First-principles data

pristine (010) facet of β-phase Ga₂O₃, Si atom (in C6H16NSi; bonded to 2 H and N, and to 2 O of the surface) of reacted SiH3(NiPr2) (split into C6H16NSi (on Ga and O) and H (on Ga)), θ = 0.73 nm⁻² by r2SCAN on r2SCAN+rVV10 geometries (remark: the surface is metastable, as it has a lower form; other products may be lower) → Bader effective charge of silicon in the ground state 2.89 e, q_Bader(Si) with the core hole (hole charge included) 2.39 e, number of electrons gained by the adsorbate on core-hole formation from Bader analysis, which overestimates the charge transfer 0.49
tetragonal TiSrO₃, Mo(Ti), total spin moment of 2 μB in the 0 charge state and 3 μB in the -1 charge state by HSE06 hybrid DFT (remark: depends on the cell's size; may include a distortion of the host itself; such values missed their lab check) → Franck–Condon energy E_FC in final charge state 0, from the ground-state geometry of initial charge state -1 0.78 eV, Huang–Rhys factor in charge state 0, starting from the geometry of charge state -1 15, accepting-mode phonon energy ħΩ for charge state 0, along the 0/-1 configuration coordinate 41 meV, Franck–Condon energy E_FC in final charge state -1, from the ground-state geometry of initial charge state 0 0.73 eV, Huang–Rhys factor in charge state -1, starting from the geometry of charge state 0 14, accepting-mode phonon energy ħΩ for charge state -1, along the 0/-1 configuration coordinate 40 meV
clean 4H-SiC (112̄0), C atom (bonded to 3 H and C) of intact adsorbed EtSH, θ = 0.93 nm⁻² by HSE06 ΔSCF on r2SCAN+rVV10 geometries (remark: not checked against measurements; at best metastable, as a reacted form is lower) → C 1s binding energy shift relative to C bonded to 3 H and C in gas-phase ethanethiol -0.21 eV
bare β-Si3N4(0001), C atom (in C4F5; bonded to F and 2 C, and to N of the surface) of reacted octafluorocyclobutane (split into C4F5 (on N and Si) and 3 × F (on Si)), coverage 0.67 per nm² by r2SCAN ΔSCF on r2SCAN+rVV10 geometries (remark: its lab check passed, but had no case like this; the surface is metastable, as it has a lower form; other products may be lower) → binding energy E_b of the carbon 1s level with respect to the vacuum level of the surface without adsorbates (calibrated to one measured line) 294.97 eV
c-Si, Te(Si)-Bi(Si) complex, total spin moment of 0 μB in the +1 charge state and 1 μB in the 0 charge state by r2SCAN meta-GGA (remark: it has rearranged away from the named sites; depends on the cell's size; such barriers missed their lab check, and real ones can be far lower) → E_b (Marcus), electron capture, q = +1 0.01 eV
Cl-adsorbed Co(0001) (θ = 14.3 Cl/nm², initially adsorbate-free surface), reaction Cl(g) → Cl(surface), 0.63 nm² surface cell by RPBE//r2SCAN+rVV10 (remark: r2SCAN+rVV10 missed its lab check; a rebuilt layer, which a real surface needn't reach) → mean energy of reaction for building up this coverage from zero -2.37 eV
Ru substituting for Sc at the coincidence interface of Al₃Sc(111) with Ta-terminated WC-type TaN(0001), 0.87 nm² of interface per solute atom, surface cell ratio 1:4, relative rotation 0°, residual TaN strain -1.6% / -1.6% by RPBE (remark: the same calculation in r2SCAN missed its lab check; an idealized interface, with no sites tried inside the TaN; the conductor would break within itself first) → free-surface minus interface segregation energy per solute atom (Rice-Wang, negative = embrittling), with the solute on the Al₃Sc fracture surface -0.08 eV
the reaction Rh(acac)(CO)2* → Rh(acac)(CO)* + CO* on Rh(211) precovered with 5.6 Al per nm², 1.78 nm² cell, acac: acetylacetonate by rev-vdW-DF2 (remark: this method missed its lab check on clean surfaces' barriers) → E_TS − E(gas-phase reactant) -5.31 eV
amorphous phase of In-Ga-Zn-O with 5:1:3 cation stoichiometry, O atom (of those within 4 Å) whose 1s level changes most at interstitial H (charge -1) by r2SCAN ΔSCF (remark: not checked against measurements; a learned potential made the glass; some sites include a lasting rearrangement of the glass; most sites probably have a lower form) → 1σ width of the O 1s core-level shift (CLS) distribution for 24 sites 0.37 eV
silicon nitride wet-etch step in which aqueous HF with HCl breaks the Si-N bond of the model cluster Si(NHSiH₃)₂(OH)-NHSiH₃, reactants plus 3 explicit H2O, preformed etchant complex conc. 1 M, associative mechanism by r2SCAN-D4/SMD//B3LYP-D4 (remark: this method missed its lab check) → G_rel of intermediate 2 (adduct, 25 °C, reference: reactants at infinite separation) -14.2 kJ/mol, Gibbs energy ΔG at 25 °C of the third intermediate (an adduct) referenced to infinitely separated reactants -30.8 kJ/mol
dissociative electron ionisation of an isolated Ta(NH₂)₅ molecule into Ta(NH₂)₄⁺, neutral NH₂ and 2 outgoing electrons by CCSD(T)//ωB97X-D3(BJ) (remark: not checked against measurements) → thermochemical onset at 0 K 8.66 eV
monoclinic HfO2 (space group P21/c), N on O's site next to N on O's site, on the O site with 3 Hf neighbours at a mean 2.08 Å and the O site with 3 Hf neighbours at a mean 2.08 Å, net spin 0 μB at charge 0 and 1 μB at charge -1, in a metastable form at charge -1 by r2SCAN meta-GGA (remark: it has rearranged away from the named sites; one charge is never the lowest (negative U); the host also self-traps holes; such values missed their lab check) → full width at half maximum of the emission band at 0 K for hole capture at charge -1 0.50 eV
an N vacancy near the interface of SiO2 on Si3N4, 1.1 Å into the amorphous SiO2 from interface 1, at a site bonded to 3 Si by r2SCAN meta-GGA (remark: one site in one model; the defect moves or rebonds away from this site; its rebonding leaves an atom further out short of a bond; not converged with the cell's size; the same calculation in HSE06 missed its lab check) → U_eff = E(q+1) + E(q−1) − 2E(q) at q = 0 1.11 eV
polar orthorhombic (Pca21) Hf0.5Zr0.5O2 with La on 3.12% of the cation sites, Gd on 3.12% of the cation sites and compensating vacancies on 1.56% of the O sites, stress-free, one quasi-random Hf15Zr15LaGdO63 cell, uniform polarization reversal with oxygen crossing the cation planes, through Pbcm by DFT-LDA (remark: the same calculation in r2SCAN+rVV10 missed its lab check; real films switch at far lower fields) → E_c (intrinsic, max. path slope, forward) 16.9 MV/cm, E_c (intrinsic, max. path slope, backward) 17.6 MV/cm
a-HfO₂/ML-WSe₂, O dangling bond (backed by one Hf) (charge -1; 1.0 Å into the amorphous HfO2 from the interface; nearest its centre are O at 0.0 Å, Hf at 1.8 Å and O at 3.0 Å) in a stack by PBEsol on HSE06+D3(BJ) geometries (remark: atoms' shifts narrowly missed their lab check; one small model of the interface) → initial-state contribution to the defect-induced O 1s binding-energy shift of an atom 0.0 Å from the defect's center -1.59 eV, initial-state contribution to the defect-induced Hf 4f binding-energy shift of an atom 1.8 Å from the defect's center -1.22 eV, initial-state contribution to the defect-induced O 1s binding-energy shift of an atom 3.0 Å from the defect's center -0.24 eV, initial-state contribution to the defect-induced Se 3d binding-energy shift of an atom 3.0 Å from the defect's center -0.15 eV, initial-state ΔBE(O 1s) due to the defect (single atom, lower ΔBE of 2 site types 3.1 Å from defect center) -0.38 eV, change in O 1s binding energy on introducing the defect (initial-state model, 2-atom average for the higher-valued of 2 kinds of site 3.1 Å from the defect centre) -0.17 eV
Co(CH₂CHCH) adsorbed on the Co/Si-terminated CoSi₂(110) surface by RPBE//rev-vdW-DF2 (remark: the same calculation in rev-vdW-DF2 missed its lab check; some starts fell apart, so it may be short-lived) → formation energy w.r.t. Co(s) + CH₄(g) + H₂(g) 2.82 eV